compound, space group, case, method, workfunction [eV]
Ca2MgPt2, -, "(100)-oriented film, thickness t ≈ 9 Å", HISS, 3.23
Y5Bi4Se, "I4/m, #87", "(100)-oriented surface, d_slab = 9.7 Å", DFT-r2SCAN, 3.50